Simulation summary

Formula & Symmetry & Case & Theory & Result \\
\hline
ZrAl6 & Fm-3m, cubic & - & PET-MAD-S 1.6 (machine-learned potential) & volume 18.6 Å³/atom \\
NdRh2Cd & Pmma & - & r2SCAN & density of states within about 0.2 eV of the Fermi level 0.851 states/eV per atom \\
BaMn2PSb & I4mm, tetragonal & spins antiparallel between neighbouring (110) planes & r2SCAN & density of states within about 0.4 eV of the Fermi level 0.443 states/eV per atom; spin polarisation near the Fermi level -15.20 %; largest spin moment on one atom 3.388 μB \\
ZrNb2MoS8 & P3m1, trigonal & - & vdW-DF3-opt2 & density of states within about 0.4 eV of the Fermi level 0.461 states/eV per atom \\
Ag2S3 & R-3m, rhombohedral & - & HISS & density of states within about 0.2 eV of the Fermi level 0.302 states/eV per atom \\
Ta4SeS11 & Pm, monoclinic & ε_biax = +2% in the (010) plane & r2SCAN+D3(BJ) & density of states within about 0.4 eV of the Fermi level 0.177 states/eV per atom; energy relative to the unstrained cell 5.353 meV/atom; mean in-plane stress, positive in tension 1.983 GPa \\
C4H10N2S4 & P21/c, monoclinic & - & rVV10 & energy of formation -0.17 eV/atom \\
fergusonite gadolinium orthoniobate & - & +1% uniaxial strain parallel to [010] & PBE0 & largest spin moment on one atom 6.939 μB \\
TiFe2Ge & Fm-3m, cubic & lattice fixed to that of HfFe2Ge & SevenNet-0 (machine-learned potential) & bulk modulus 93 GPa \\
CrNbO3 & R-3c, rhombohedral & - & LDA & density of states within about 0.2 eV of the Fermi level 0.681 states/eV per atom; spin polarisation near the Fermi level 55.26 %; largest spin moment on one atom 3.883 μB \\
GeSb & Pmna & - & r2SCAN & energy of formation 0.34 eV/atom \\
ZrIrCo4 & F-43m, cubic & - & r2SCAN & calculated band gap 0.00 eV \\